Simulation summary

HfZr2Pt4Sb4 (I-42m), at 600 K / DFT-r2SCAN / lattice thermal conductivity κL in the a direction 4.0 W/mK / lattice thermal conductivity κl in the b direction 4.0 W/mK / phonon thermal conductivity parallel to c 3.9 W/mK
Ni2Sr3O5 (Immm) / r²SCAN+U (remark: without LO-TO splitting) / highest Γ-point phonon frequency 620 1/cm